Simulation summary

* tetragonal Sr3Ca4Zn intermetallic (space group P4/mmm): DFT (PBEsol) atomic volume 39.8 Å³ per atom
* tetragonal copper chromium selenide (CuCr2Se4) (space group I41/amd), Ga_Cu center, substituted fraction x = 1/4: DFT (PBEsol) substitutional energy -0.49 eV
* Fe2Ge, (110) film, about 11 Å thick: HSE06 hybrid DFT density of states within about 0.2 eV of the Fermi energy 0.351 states/eV per atom, spin polarisation near the Fermi level -17.12 %, maximum site-projected spin moment 3.093 μ_B
* orthorhombic ordered In0.375Ga0.625P0.25Sb0.75 (space group Pmm2), neutral V_P center (next to 4 Ga), 32 atoms/cell: DFT-LDA (remark: doubtful) total spin moment per cell 0.002 μ_B, maximum site-projected spin moment 0.000 μ_B
* tetragonal ordered BeSn0.5Si0.5P2 (space group I-4): r2SCAN meta-GGA cell length a 5.262 Å, unit-cell parameter c 10.54 Å
* triclinic V3W3Mo intermetallic (space group P-1), (010)-oriented surface, 12.6-Å-thick slab: DFT-LDA density of states within about 0.2 eV of the Fermi energy 0.897 states/eV per atom
* Fe3Ge (space group Fm-3m), Al substituting for Fe (next to 8 Fe), 1 in 24: DFT (PBEsol) density of states within about 0.4 eV of the Fermi energy 0.942 states/eV per atom, spin polarisation near the Fermi level 5.33 %, total spin moment per cell 35.42 μ_B, maximum site-projected spin moment 2.568 μ_B
* hexagonal gold antimonide (Au2Sb) (space group P63/mmc), (11-20)-oriented surface, 10.4-Å-thick slab: MS-PBEl calculated energy gap 0.00 eV
* trigonal Pt2Al3 intermetallic (space group P-3m1), Hg_Al center (6-fold site), substituted fraction x = 1/18: HSE06 hybrid DFT density of states within about 0.4 eV of the Fermi energy 0.174 states/eV per atom
* orthorhombic barium calcium germanide (BaCaGe) (space group Pnma), (100)-oriented surface, 4.2-Å-thick slab: r2SCAN meta-GGA surface formation energy 0.54 J/m^2
* hcp Ag, Pd_Ag center, substituted fraction x = 1/36: r2SCAN meta-GGA cell length a 2.898 Å, unit-cell parameter c 4.751 Å, average nearest-neighbor distance at the 12-coordinate dopant site 2.885 Å, relative change in volume per atom -0.442 %
* tetragonal hafnium cobalt nickel silicide (Hf2CoNi3Si4) (space group P-4m2), neutral Ni_Hf center, vs. pure elements, 40 atoms/cell: r²SCAN+rVV10 (remark: doubtful: it includes the strain energy of another functional's geometry) defect formation energy 3.63 eV
* orthorhombic yttrium copper silicide (YCuSi) (space group Pmmm), neutral B_i center, 24 atoms/cell: r2SCAN meta-GGA density of states within about 0.4 eV of the Fermi energy 0.438 states/eV per atom
* Ag2Zn5Al (space group I4/mmm): DFT (PBEsol) density of states within about 0.4 eV of the Fermi energy 0.291 states/eV per atom
* tetragonal MgY2Au intermetallic (space group P4/mmm), (110)-oriented surface, 5.2-Å-thick slab: mBEEF workfunction 3.54 eV
* tetragonal titanium nitride (Ti4N5) (space group I4/m): HSE03 density of states within about 0.4 eV of the Fermi energy 0.208 states/eV per atom
* tetragonal MoGeSi (space group P4/nmm), (100)-oriented surface, 8.5-Å-thick slab: DFT-LDA density of states within about 0.2 eV of the Fermi energy 0.508 states/eV per atom
* hexagonal LaPtCu4 intermetallic (space group P-6m2), Co_Pt center, substituted fraction x = 1/6: r2SCAN meta-GGA substitutional energy 2.10 eV
* SbVO4 (space group P21/c): WC (remark: not the ground state) density of states within about 0.4 eV of the Fermi energy 0.331 states/eV per atom, spin polarisation near the Fermi level 64.22 %, maximum site-projected spin moment 1.690 μ_B
* Ag4CdGe2S7 (space group Cc), Te substituting for S (site 6 of 7), 1 in 14: PET-OMat-S (machine-learned potential) substitutional energy 0.46 eV
* monoclinic InSn3Bi intermetallic (space group P21/m), (010)-oriented surface, 6.0-Å-thick slab: DFT-LDA density of states within about 0.2 eV of the Fermi energy 0.459 states/eV per atom
* tetragonal Ti2Nb2CN3 (space group P4mm), (110)-oriented surface, 6.5-Å-thick slab: r²SCAN+rVV10 density of states within about 0.2 eV of the Fermi energy 0.425 states/eV per atom
* face-centered cubic Pt, (311)-oriented surface, 4.7-Å-thick slab: BEEF-vdW surface formation energy 1.75 J/m^2 [measured: Pt (Fm-3m): mean surface energy 2.28 J/m² (at the melting point)]
* Ta6CoSn2 (space group P31m), Bi substituting for Sn, 1 in 6: DFT (PBEsol) density of states within about 0.4 eV of the Fermi energy 0.685 states/eV per atom
* tetragonal La2Ni4GeP3 (space group P-4m2): r2SCAN meta-GGA density of states within about 0.4 eV of the Fermi energy 0.523 states/eV per atom
* NbS2F2 (space group P-1): rVV10 (remark: doubtful) average electron effective mass 2.09 m_0
* tetragonal Ba2UMnS4O2 (space group I4/mmm): r2SCAN meta-GGA (remark: doubtful: the cell and its end members may not have kept one structure) energy relative to the composition-weighted average of Ba2UMnO6 and Ba2UMnS6 in their Fm-3m forms -68.57 meV/atom
* TaWS2Te2 (space group P-6m2), Bi substituting for Te, 1 in 8: HSE06+D3(BJ) density of states within about 0.4 eV of the Fermi energy 0.376 states/eV per atom
* tetragonal ScZr12Al3 intermetallic (space group P4/mmm), neutral V_Zr center (site 4 of 5), 32 atoms/cell: r2SCAN meta-GGA avg. 1NN radial relaxation around the defect (+ outward, − inward) -0.021 Å, largest displacement magnitude among host-lattice atoms 0.235 Å
* monoclinic K2N2Cl (space group C2/m), (010)-oriented surface, 10.5-Å-thick slab: DFT (PBEsol) surface formation energy 0.24 J/m^2
* In2Al2PAs3 (space group P3m1), (11-20) surface, 6.2 Å film: r2SCAN meta-GGA CBM depth below vacuum 4.26 eV
* monoclinic ordered CuBSTe0.5Se0.5 (space group C2): HSE06 hybrid DFT K_0 92 GPa